Simulation summary

| compound | space group | method | remark | result |
|---|---|---|---|---|
| Na2Al2ZrS6 | C2/m, no. 12 | r²SCAN shifted to the HSE06 gap | - | refractive index at 589 nm normal to the ab plane 2.31; index of refraction for a-polarized light (589 nm) 2.61; n (E ∥ b, λ = 589 nm) 2.62 |
| KPdPaSe3 | Cmcm, no. 63 | r²SCAN+rVV10 shifted to the HSE06 gap | - | calculated E_onset − Eg 0.36 eV; direct absorption onset at α = 10 μm⁻¹ 2.08 eV; ideal solar conversion efficiency of a 0.5 micron thick PV cell without phonon-assisted absorption 22.0 % |
| V5Ru6Zn | Cmmm, no. 65 | r2SCAN | - | DOS(EF) 0.70 per eV per atom |
| SrAg2ZrCl8 | P-1 | HSE06 | - | calculated lowest direct bandgap 3.47 eV; calculated energy gap including spin-orbit interaction 3.31 eV |
| C4H7N7O4 | P-1 | r²SCAN+rVV10 shifted to the HSE06 gap | - | long-wavelength refractive index 1.78; clamped-ion dielectric permittivity ε(∞) 3.16; n(589 nm) 1.86; long-wavelength refractive-index anisotropy 0.315; birefringence at 589 nm 0.434; Abbe value 7.7 |
| Fe5Pt | Cmmm, no. 65 | r2SCAN | - | volume 12.5 A^3/atom |
| Ag2AuGaF6 | C2/m | r2SCAN | - | volume 14.0 A^3/atom |
| Y7Sn3C2 | I4/mmm, no. 139 | r2SCAN | - | principal EFG component Vzz at the C site 0.50 ×10²¹ V/m²; C-site field-gradient asymmetry parameter 0.00 |
| (NH4)2NaGaF6 | Fm-3m | r2SCAN | - | mean atoms-in-molecules (AIM) charge on Na 0.92 e; mean atoms-in-molecules (AIM) charge on Ga 2.17 e; mean atoms-in-molecules (AIM) charge on N -1.13 e; mean atoms-in-molecules (AIM) charge on H 0.50 e; mean atoms-in-molecules (AIM) charge on F -0.81 e |
| RbAs2F7 | P1, no. 1 | r2SCAN | - | principal EFG component Vzz at the Rb site -2.53 ×10²¹ V/m²; Rb-site field-gradient asymmetry parameter 0.69; magnitude of CQ(Rb) 8.17 MHz; highest nuclear quadrupole resonance frequency of rubidium 4.40 MHz |
| SrErIO6 | P-31c, no. 163 | r²SCAN shifted to the HSE06 gap | 4f levels left out | direct absorption onset at α = 1 μm⁻¹ 5.11 eV; calculated E_onset − Eg 0.57 eV; direct absorption onset at α = 10 μm⁻¹ 5.56 eV; direct absorption coefficient at 589 nm 0.00 per μm; ideal solar conversion efficiency of a 0.5 micron thick PV cell without phonon-assisted absorption 0.0 % |
| K2Np3VO12 | C2/m, no. 12 | r2SCAN | - | electron effective mass m* 2.70 m_0 |
| ZrMn11B | P1, no. 1 | r2SCAN | - | largest local spin moment inside an integration sphere 3.56 μB |
| RbZnNiCl6 | C2, no. 5 | r²SCAN+U+rVV10 | - | me* (DOS) 10 m_0; Nc at room temperature 8.4e+20 cm⁻³; energy separation to the next conduction band of the same spin 1.82 eV; effective hole mass 14 m_0; mdh* 15 m_0; VB effective density of states at room temperature 1.5e+21 cm⁻³ |
| Fr2BaAm2O7 | I4/mmm, no. 139 | r2SCAN | - | largest local spin moment inside an integration sphere 3.81 μB |
| BaCu4Zn9 | I4/mcm, no. 140 | r2SCAN | - | imaginary part of the interband dielectric function at 0.5 eV 117; imaginary part of the interband dielectric function at 0.75 eV 74; imaginary part of the interband dielectric function at 1 eV 41; imaginary part of the interband dielectric function at 1.25 eV 27; imaginary part of the interband dielectric function at 1.5 eV 23; imaginary part of the interband dielectric function at 2 eV 20 |
| indium orthoniobate | Cmmm, no. 65 | r2SCAN | - | electron effective mass m* 0.80 m_0 |
| Ba2RhPd3In4 | P-4m2, no. 115 | r2SCAN | - | 400–700 nm absorption cross section per volume of a sphere in water in the small-particle limit 30 μm²/μm³; 700–1350 nm absorption cross section per volume of a sphere in water in the small-particle limit 5.0 μm²/μm³ |
| C16H8BrClF3NO | P-1 | r²SCAN+rVV10 | - | minimum carbon–hydrogen bond distance d_min 1.08 Å; minimum carbon–nitrogen bond distance d_min 1.31 Å; minimum carbon–fluorine bond distance d_min 1.34 Å; minimum carbon–oxygen bond distance d_min 1.35 Å; C–C nearest-neighbor distance 1.37 Å; minimum carbon–chlorine bond distance d_min 1.74 Å |
| SrInGaF6 | P312, no. 149 | r2SCAN | elastically unstable | C11 58.6 GPa; C12 59.9 GPa; C13 19.7 GPa; C33 21.1 GPa; C44 7.4 GPa; C15 2.5 GPa |
| W11MoO36 | Pmmm, no. 47 | r2SCAN | - | energy offset between the first and second valence bands 0.00 eV |
| Y3Ag3TiSe8 | R-3m, no. 166 | r2SCAN | - | r2SCAN gap without SOC 0.72 eV |
| TlCuNpBr6 | P-31c, no. 163 | r²SCAN+U+rVV10 | - | electron occupation of the 6s subshell per thallium atom 2.0; occupied Tl 6s band center relative to the valence band maximum -4.08 eV; electron occupation of the 6p subshell per thallium atom 0.8; electron occupation of the 3d subshell per copper atom 9.9; occupied Cu 3d band center relative to the valence band maximum -1.38 eV; electron occupation of the 6d subshell per neptunium atom 2.1 |
| La4GeBi2 | I-42d, no. 122 | r²SCAN+rVV10 | - | bulk elastic modulus 50 GPa |